| Formula | Case | Theory | Remark | Base-10 logarithm of the uptake rate on W(110) relative to Si3N4 at 150 °C | Base-10 logarithm of the uptake rate on W(110) relative to Si3N4 at 250 °C | Base-10 logarithm of the uptake rate on W(110) relative to Si3N4 at 350 °C |
|---|---|---|---|---|---|---|
| W(110) (bare) against a-Si3N4 terminated by NH2 at 4.3 per nm² and NH at 4.3 per nm² | initial uptake of tetrakis(dimethylamido)hafnium after the inhibitor 1-hexyne (100 Pa; a full layer wherever it stays), precursor pressure at the surface 10 Pa | transition-state theory on optB88-vdW//r2SCAN+rVV10 (no better than guessing on published processes) | r2SCAN+rVV10 missed its lab check on sticking probabilities; first steps on ideal surfaces, not a film's selectivity; one patch of a glass that a learned potential made; the slab has a lower form; this approach missed its lab check on selectivity; uptake on W(110) is rough | -59.9 | -48.8 | -41.0 |